Formula, Symmetry, Case, Method, Remark, Result
intermetallic Ti4MoBi, #12, "Pb dopant on a Bi site, 1 in 6", PBEsol, -, mean density of states in a window of roughly ±0.4 eV centred on EF 0.903 states/eV per atom
tungsten ruthenium silicide (WRu3Si2), #123, "(101)-oriented surface, 11.0 Å film", r2SCAN+SOC, doubtful: it includes the strain energy of another functional's geometry, surface energy 2.8 J/m²
indium gallium sulfide (InGaS3), #9, -, HSE03, doubtful: it includes the strain energy of another functional's geometry, mixing enthalpy with respect to Cc Ga2S3 and Cc In2S3 9.515 meV per atom
MgLu2TiO6, P21/c, "(010) surface, 8.3 Å film", HSE06, -, surface energy 1.4 J/m²
MnAsS4, #12, -, r2SCAN, -, net magnetization 0.4 μ_B/atom
calcium platinum hydride (CaPtH4), #71, -, HSE06, -, calculated Eg (direct) 2.537 eV
intermetallic ScTaFe4, #216, "neutral vacant Ta site, 24-atom cell, from the pure elements", r2SCAN+rVV10, doubtful: it includes the strain energy of another functional's geometry, formation energy 3.5 eV
hafnium titanium germanide (Hf2Ti3Ge4), #14, "(010)-oriented surface, 10.3 Å film", optB88-vdW, -, mean density of states in a window of roughly ±0.2 eV centred on EF 0.786 states/eV per atom
CuNa5O2Te, #123, -, r2SCANh, -, calculated widest gap in the density of states around EF 2.644 eV; calculated energy separation between the highest filled and lowest empty states 2.644 eV
TiWSiC3, #156, -, PBEsol, -, frequency of the lowest Γ-point optical mode (negative values denote imaginary frequencies) 69.59 cm⁻¹
calcium aluminum nitride (Ca4Al2N), -, "film, in (110) orientation,, about 8 Å thick (on the ordered crystal's own axes)", PBEsol, -, cell parameter a 6.775 Å; b-axis lattice constant 28.39 Å; mean distance to the closest neighbouring atom 2.411 Å; thickness t measured between outermost atomic centres 7.489 Å
francium tungsten bromide (Fr2WBr6), #225, -, PET-MAD-S 1.6 (machine-learned potential), -, E_form -1.3 eV/atom
cobalt palladium platinum selenide (CoPd2PtSe6), #148, -, OFR2, -, E_form -0.3 eV/atom
intermetallic MnNi2Zn (100) surface, #139, 5.6 Å film, HSE06, -, maximum spin magnetic moment on a single atom 4.267 Bohr magnetons
intermetallic Ba7Ca, #225, "neutral vacant Ba site (next to 10 Ba and 2 Ca), 32-atom cell, Ba-rich", vdW-DF2, doubtful: it includes the strain energy of another functional's geometry, formation energy 0.9 eV
strontium copper platinum germanide (SrCuPtGe2), #119, "(100)-oriented surface, 8.6 Å film", r2SCAN+SOC, -, surface energy 0.9 J/m²